Simulation summary

intermetallic Pd$_{8}$AgZn$_{2}$ in No. 12, point defect Ag$_{\mathrm{Pd}}^{0}$ (site 1 of 4), 33-atom cell / hybrid DFT (HSE06) / N(E) within ~0.4 eV of E$_{F}$: 0.395 states/eV per atom
Hf$_{2}$Ti$_{2}$SSe$_{7}$ in No. 156, point defect Sc$_{\mathrm{Ti}}$ (site 2 of 2), 12.5% Sc / r²SCAN+D3(BJ) (remark: doubtful: the average over energy may be far from the value at the Fermi level itself, and can even change the other way) / N(E) within ~0.4 eV of E$_{F}$: 0.150 states/eV per atom
BaPd2Bi3 in R-3m, neutral Pd vacancy (next to 6 Bi), 24-atom cell / DFT (r2SCAN) / N(E) within ~0.4 eV of E$_{F}$: 0.365 states/eV per atom
titanium trialuminide in No. 194 / hybrid DFT (HSE06) / N(E) within ~0.4 eV of E$_{F}$: 0.379 states/eV per atom
Ta4C2SeS3 in Pm / HSE06+D3(BJ) / N(E) within ~0.4 eV of E$_{F}$: 0.200 states/eV per atom / energy relative to the composition-weighted average of Ta$_{2}$CS$_{2}$ and Ta$_{2}$CSe$_{2}$ in their R$\bar{3}$m forms: 0.810 meV atom⁻¹
Mg2YPd4Zn in R-3m, neutral Zn vacancy, 32-atom cell / LAK / N(E) within ~0.4 eV of E$_{F}$: 0.406 states/eV per atom
lanthanum nickel silicide (LaNi$_{4}$Si) in No. 65 / DFT (PBEsol) / N(E) within ~0.4 eV of E$_{F}$: 0.612 states/eV per atom
intermetallic Rh$_{2}$Pd in No. 164, point defect v$_{\mathrm{Rh}}^{0}$, 27-atom cell / r²SCAN+SOC / N(E) within ~0.4 eV of E$_{F}$: 1.507 states/eV per atom